DFT results

Within r²SCAN+rVV10, HfO₂, tetragonal, S.G. P42/nmc, cation sites 6.25% Lu and 6.25% Nb (zero external stress, random alloy modelled by one Hf₂₈Lu₂Nb₂O₆₄ SQS) is found to have an effective coordination number of O of 3.2 and a mean bond length at O sites of 2.126 Å.
Within RPBE, substitutional Al on W sites at the (112)[11̄0] symmetric tilt grain boundary of C11b-WSi₂ (one impurity atom per 0.82 nm²) (remark: not checked against measurements) is found to have a min E_seg vs. substitutional solute in bulk WSi₂ (E_seg < 0: segregation favored) of -1.47 eV.
Within HSE06, Sn replacing Ga in gallium(III) phosphide (GaP) (remark: a further charge may be stable; this method missed its lab check) is found to have a most positive stable charge of 1 e and a lowest stable charge state q of 0.00 e.
An O atom (bonded to 2 Ga and 1 Zn; 2.57 Å from the defect) at an O vacancy holding two H (charge +2; as one H on metal and a hydroxyl; the missing O was bonded to 1 Ga and 2 Zn; nearest metals Ga at 2.1 Å, Zn at 2.2 Å, Zn at 2.5 Å, Zn at 3.3 Å and Ga at 3.9 Å) in reduced-density amorphous InGaZnO₄ (ρ = 5.53 g cm⁻³) was studied in r2SCAN (remark: such values missed their lab check; a learned potential made the glass), where its ¹⁷O QCC (C_Q) equals 5.41 MHz and its asymmetry parameter η of the electric field gradient tensor equals 0.52.
Within PBEsol, ZrO₂ in the tetragonal P42/nmc structure with Sr replacing 6.25% of the cations, charge-balanced by vacancies on 3.12% of the O sites (epitaxial constraint: polar phase (001), biaxial strain -2%, orientation of lowest energy for this phase, 1 SQS, Zr₃₀Sr₂O₆₂) (remark: not checked against measurements) is found to have a shortest axis of the pseudocubic unit cell of 4.955 Å, a length of the middle pseudocubic axis of 5.153 Å and a longest pseudocubic lattice parameter of 5.173 Å.
Vacancy-mediated migration of Mg in ruthenium aluminide (RuAl) [#221] (replacing ruthenium, with a ruthenium-site vacancy as its partner) was studied in PBEsol on r²SCAN geometries (remark: not checked against measurements), where its vacancy–solute binding energy, positive for attraction equals 0.22 eV.
Within HSE06, Nb replacing Si in beta-silicon nitride (M_tot = 1 μ_B at q = 0, M_tot = 2 μ_B at q = -1) is found to have a configuration-coordinate difference ΔQ between the q = 0 and q = -1 equilibrium geometries of 1.94 amu^½ Å and a maximum ionic displacement between the 0 and -1 charge states of 0.16 Å.
An In atom (bonded to 5 O at 2.05 to 2.31 Å) in a-InGaZnO (In:Ga:Zn = 3:1:2) (quenched structure 1, no defects) was studied in LAK on r²SCAN geometries (remark: such values missed their lab check, which had only other elements; a learned potential made the glass), where its ¹¹⁵In C_Q equals -205 MHz.
NH* on Mo(110) was studied in rev-vdW-DF2, where its minimum bond length from adsorbed-species nitrogen to surface molybdenum equals 2.08 Å and its internal N-H bond length of the adsorbate equals 1.03 Å.
Within transition-state theory on rev-vdW-DF2//r²SCAN+rVV10, the reaction O-[C4H12NSi]* + Hf(MeCp)2Me(OMe) → O-Hf(MeCp)2(OMe)* + [C4H12NSi]Me (Hf(MeCp)2Me(OMe) = methoxo(methyl)bis(methylcyclopentadienyl)hafnium) at a full inhibitor layer of bis(dimethylamino)dimethylsilane (bound by SiMe2(NMe2)2 + H* → SiC4H12N* + C2H7N; 1.7 per nm²) on amorphous HfO2 with 6.7 OH per nm² (1.19 nm² cell, gas at 10 Pa) (remark: not checked against measurements; from a constrained structure, not a true saddle; one patch of a glass that a learned potential made; other bonds change too; the final products' energy is unknown; with estimated vibrations) is found to have a log10 of the site-normalised net rate (s⁻¹) at 150 °C, parallel reactions not considered of -44.4, a log10 of the site-normalised net rate (s⁻¹) at 250 °C, parallel reactions not considered of -36.7 and a log10 of the site-normalised net rate (s⁻¹) at 350 °C, parallel reactions not considered of -31.4.
Within RPBE ΔSCF on r²SCAN+rVV10 geometries, an N atom (bonded to 2 C and Si, and to Cu of the surface; one of 2 alike) of intact adsorbed SiMe2(NMe2)2 on bare Cu(111) surface (coverage = 1.14/nm2) (remark: its lab check passed, but had no case like this; the hole is probably overscreened in this small cell) is found to have a binding energy of the N 1s photoemission line (zero at the Fermi level, calibrated using one measured line) of 399.42 eV.
Within ωB97M-V//ωB97X-D3(BJ), gas-phase BaF homolysis to Ba and F (remark: not checked against measurements) is found to have a ΔE_diss(0 K) of 5.86 eV.
A pair made of Al replacing Si and As replacing Si in low quartz (silicon dioxide) (charge -1, spin 1/2, about C1 symmetry, nucleus: O with 2 Si at 1.62 Å, 4.19 Å from the atom with the most spin) was studied in HSE06 (remark: this charge is never the stable one), where its ¹⁷O A-tensor eigenvalue of smallest magnitude equals -1.36 MHz, its oxygen-17 hyperfine interaction tensor eigenvalue with the middle absolute value equals -1.44 MHz, its largest-magnitude principal value of the ¹⁷O hyperfine tensor equals -8.74 MHz and its core-polarization contribution to the ¹⁷O isotropic hyperfine coupling constant equals 1.86 MHz.
the gas-phase dissociative ionization e⁻ + ZnMeCl → ZnCl + CH3⁺ + 2 e⁻ was studied in CCSD(T)//ωB97X-D3(BJ) (remark: not checked against measurements), where its thermodynamic threshold energy at 0 K equals 13.11 eV.
a free-standing ZrO₂ slab (parent phase: polar orthorhombic Pca21, orientation: (111), cation layers: 10) (4 adsorbed H₂O per face in a 46 Å² cell, negative face given 1 H⁺ taken from the positive face, polar direction c) was studied in r²SCAN+rVV10 (remark: not checked against measurements), where its average Bader charge per cation in cation layer 7 from the P+ surface equals 2.68 e, its average Bader charge per cation in cation layer 8 from the P+ surface equals 2.68 e, its average Bader charge per cation in cation layer 9 from the P+ surface equals 2.68 e and its average Bader charge per cation in cation layer 10 from the P+ surface equals 2.68 e.
Within r²SCAN+rVV10, layered La-doped Pca2₁ ZrO₂, La on 12.5% of cation sites filling adjacent cation planes ⊥ b in turn, with compensating vacancies on 3.12% of O sites (Zr₂₈La₄O₆₂ cell at its equilibrium lattice parameters) (remark: not checked against measurements) is found to have an a lattice parameter of 5.300 Å, a b-axis lattice parameter of 5.149 Å and a c-axis lattice parameter of 5.163 Å.
Within r2SCAN, a Zn atom (neighbours O at 1.90, 1.92, 1.94 and 2.02 Å; nearest metal Zn at 3.04 Å; 2.38 Å from the defect) at an O vacancy (charge +1; the missing O was bonded to 1 Ga and 3 Zn; nearest metals Zn at 1.8 Å, Ga at 1.8 Å, Zn at 2.4 Å, Zn at 2.7 Å and Zn at 3.3 Å) in amorphous In-Ga-Zn oxide (In:Ga:Zn = 1:3:6) (remark: a learned potential made the glass; this form is never the stable one in HSE06) is found to have a s-channel spin population in the atom's projector augmented-wave sphere of -0.002 electrons, a p spin population ρ_p inside the atom's PAW sphere of -0.002 electrons and a d-orbital spin population in the atom's PAW sphere of 0.008 electrons.
Within r²SCAN+rVV10, a short-circuited RhAl/PbTiO₃/RhAl (001) heterostructure with Rh-terminated RhAl and with PbTiO₃ in the tetragonal P4mm phase (single-domain PbO-terminated slab, 17 cation layers thick, CsCl-type RhAl constrained to the slab's in-plane lattice, abrupt contacts, polarization directed away from the contact where layer numbering starts) (remark: not checked against measurements; the electrode is strained by up to 7.8%) is found to have an out-of-plane polar cation–anion displacement δ_z in cation plane 7 of 0.45 Å, an out-of-plane polar cation–anion displacement δ_z in cation plane 8 of 0.33 Å, an out-of-plane polar cation–anion displacement δ_z in cation plane 9 of 0.45 Å, an out-of-plane polar cation–anion displacement δ_z in cation plane 10 of 0.33 Å, an out-of-plane polar cation–anion displacement δ_z in cation plane 11 of 0.45 Å and an out-of-plane polar cation–anion displacement δ_z in cation plane 12 of 0.33 Å.
Within ωB97M-V//ωB97X-D3(BJ), the gas-phase dissociation In(tBu)2⁻ → In(tBu)⁻ + tBu (remark: not checked against measurements) is found to have an energy of dissociation at 0 K of 1.87 eV.
Within ωB97X-D3(BJ), gaseous Ru(CO)2(PH3)⁻ (doublet, anion of: dicarbonyl(phosphine)ruthenium) is found to have an energy of zero-point vibrations of 1.173 eV.
gaseous Se(NHMe)2 (name: bis(methylamido)selenium) was studied in ωB97M-V//ωB97X-D3(BJ) (remark: not checked against measurements; the ion is at best metastable), where its adiabatic electron affinity (optimised anion fragmented but still loosely held together) equals -0.24 eV and its negative-ion vertical detachment energy (ion made up of loosely held fragments) equals 2.09 eV.
Within B2GP-PLYP-D3(BJ)//ωB97X-D3(BJ), the gas-phase dissociative ionization e⁻ + Cu(nacnac)(PH3) → Cu(nacnac) + PH3⁺ + 2 e⁻ (nacnac: N,N'-dimethyl-2,4-pentanediiminato) (remark: not checked against measurements) is found to have a thermodynamic threshold energy at 0 K of 10.90 eV.
substitutional Pt at the Ta site 4.2 Å below the Si-terminated TaSi₂(101̄2) surface was studied in RPBE on rescaled rev-vdW-DF2 geometries (remark: the same calculation in rev-vdW-DF2 missed its lab check on pure metals), where its substitution energy E_sub (Pt on the Ta site, elemental solid reference states) equals 1.60 eV.
The reaction Al-O + CH3OH → Al-OCH3 + H-O of one molecule with one Al-O bond in non-crystalline Al₂O₃ (attack on the Al of an AlO4 unit at one 1.73 Å bond chosen for a low saddle point, leaving O shared by 3 Al at 127° and 134° to that bond) was studied in PBE0-D3(BJ) on r²SCAN+rVV10 geometries (remark: not checked against measurements; a learned potential made the glass; other bonds change too; the search is unsure in glasses with a metal; includes a lasting rearrangement of the glass), where its energy of the molecular precursor state relative to the gas-phase molecule plus the empty glass equals 0.78 eV.
Within ωB97M-V//ωB97X-D3(BJ), Rh(CH₂CHCH₂)(CO)₂ + HCl → RhH(CH₂CHCH₂)Cl(CO)₂ (gas phase, oxidative addition) (remark: this method missed its lab check on transition metals' reaction enthalpies; the path may end in a higher isomer of the product) is found to have a molar reaction enthalpy Δ_rH at T = 298 K of -28.3 kJ/mol, a Gibbs free energy change for the reaction at 100 °C and 1 bar of 29.0 kJ/mol, a Gibbs free energy change for the reaction at 200 °C and 1 bar of 44.5 kJ/mol, a Gibbs free energy change for the reaction at 300 °C and 1 bar of 59.9 kJ/mol and a Gibbs free energy change for the reaction at 400 °C and 1 bar of 75.2 kJ/mol.
the gas-phase ion-pair formation e⁻ + SiH2(OMe)2 → SiH(OMe)2⁺ + H⁻ + e⁻ was studied in r²SCAN-D4//ωB97X-D3(BJ) (remark: not checked against measurements), where its thermodynamic threshold energy at 0 K equals 9.63 eV.
A Co atom (bonded to 5 C, and to 3 Ir of the surface) of intact adsorbed CoCp2 on bare Ir(111) surface (coverage = 0.98/nm2) was studied in r²SCAN ΔSCF on r²SCAN+rVV10 geometries (remark: its lab check passed, but had no case like this; partly dissociated, with a bond stretched by over 18%; its calibration, in a metal, may not carry over; less sure for a transition metal in a compound), where its binding energy of the Co 2p3/2 photoemission line (zero at the Fermi level, calibrated using one measured line) equals 778.53 eV.
molybdenum disilicide (MoSi₂) [#139] (C11b, (001) biaxial tension, in-plane ε_1 = ε_2, out-of-plane σ_3 = 0) was studied in r2SCAN, where its volumetric strain under a biaxial strain of 12% equals 21.6 %, its volumetric strain under a biaxial strain of 14% equals 25.0 %, its volumetric strain under a biaxial strain of 16% equals 28.4 % and its volumetric strain under a biaxial strain of 18% equals 31.7 %.
Within RPBE on r²SCAN geometries, W dissolved in vanadium mononitride (VN) [#187] (Δμ_i ≤ 0 and vacancy E_f ≥ 0 as the only bounds on the rich limits, no limits from other compounds) (remark: the same calculation in r2SCAN missed its lab check) is found to have an equilibrium activation energy for diffusion by the V vacancy mechanism, relative to its most stable site (V-rich limit) of 6.93 eV and an activation energy for V-vacancy-mediated diffusion at equilibrium under N-rich conditions, referenced to the most stable site of 4.98 eV.
The reaction Hf(NMe2)4 → Hf(NMe2)3* + NMe2* (Hf(NMe2)4 = tetrakis(dimethylamido)hafnium) at a full inhibitor layer of aniline (bound by aniline → aniline*; 1.8 per nm²) on pristine Pt(111) (surface cell area 1.67 nm², p = 10 Pa) was studied in transition-state theory on r²SCAN+rVV10 (remark: not checked against measurements; an unconfirmed saddle; the inhibitors move aside, over an unknown barrier; with estimated vibrations), where its log₁₀ of the Arrhenius prefactor for the surface reaction starting from the adsorbed state, in s⁻¹, at 250 °C equals 11.7 and its log k (base 10, k in s⁻¹) for the surface reaction from the adsorbed state at 250 °C equals -3.5.
Within HSE06, a pair made of a lattice vacancy and an interstitial F atom in silicon (Si) (charge 0, spin 1/2, about Cs symmetry, nucleus: Si with 4 Si at 2.36 Å, 5.85 Å from the atom with the most spin, mean of 2 alike) (remark: the isotropic part lacks core polarization) is found to have a ²⁹Si principal hyperfine coupling constant (smallest in magnitude) of -14.3 MHz, an intermediate-magnitude principal value of the ²⁹Si hyperfine tensor of -14.8 MHz and a largest-magnitude principal component of A(²⁹Si) of -20.9 MHz.
Within ωB97M-V/SMD//B3LYP-D4, the aqueous oxidation of the Si-Si bond of SiF-Si across the dimer of a nine-atom cage cut from Si(100) and capped with H (a cluster model of silicon) by H2O2 (reactants plus 3 explicit H2O, etchant conc. 1 M, multistep oxidative route) (remark: this method missed its lab check) is found to have a gas-phase electronic contribution to ΔG‡ at 25 °C of 4.4 kJ/mol, a continuum solvation term of the activation Gibbs energy ΔG‡ at 25 °C of 23.9 kJ/mol, a zero-point energy contribution to the Gibbs free energy of activation at 25 °C of 1.0 kJ/mol, a thermal enthalpy component of the free energy barrier at 25 °C of -1.6 kJ/mol and a ΔG‡ − ΔH‡ at 25 °C (entropic term, −TΔS‡) of 58.1 kJ/mol.